Simulation summary

BiCu3Mg2O6 [R-3c]
functional: r2SCAN
bulk modulus B: 115 GPa

S2 Sb4 Se1 [R3̄m]
functional: r²SCAN+D4
bulk modulus B: 34 GPa

Ni2 Sb1 Te1 [P6̄m2]
functional: r2SCAN
bulk modulus B: 114 GPa

Al2 Cr3 Mn1 [P4mm]
functional: r2SCAN
bulk modulus B: 94 GPa

Mo2CdC [P63/mmc]
functional: r2SCAN
bulk modulus B: 171 GPa

CdAs2 [I4122]
functional: r2SCAN
bulk modulus B: 44 GPa

Al2Ge2O7 [C2/c]
functional: r2SCAN
bulk modulus B: 121 GPa

F8 Mn3 Tl2 [C2/m]
functional: r²SCAN+U
bulk modulus B: 38 GPa

Pt2 Te3 [R3̄m]
functional: r²SCAN+rVV10
bulk modulus B: 64 GPa

Hf1 N1 Zr2 [Cmc2₁]
functional: r2SCAN
bulk modulus B: 139 GPa

CdGaBO4 [I-4]
functional: r2SCAN
bulk modulus B: 142 GPa

N4 Sc1 Zr4 [I4/m]
functional: r2SCAN
bulk modulus B: 204 GPa

Er1 H1 Se1 [P6̄m2]
functional: r²SCAN+rVV10
bulk modulus B: 96 GPa

La4 Mg1 O13 Si3 [P6₃]
functional: r2SCAN
bulk modulus B: 126 GPa

Cu1 Ni4 S8 [F4̄3m]
functional: r2SCAN
bulk modulus B: 83 GPa

Ca3 Ge4 Zn4 [Immm]
functional: r2SCAN
bulk modulus B: 66 GPa